DFT results

Formula & Space group & Method & Energy of mixing from In3AlSb4 and In3AlAs4 in the Pmm2 structure [meV/atom] \\
\hline
In6Al2SbAs7 & Amm2 & AM05 & 9.051 \\